First-principles data

Within HSE06, monoclinic SrIrCd2 (Cm, No. 8) is found to have a volume of 26 Å³ per atom.
orthorhombic YPd (Cmcm, No. 63) was studied in rev-vdW-DF2, where its calculated band gap equals 0.0 eV.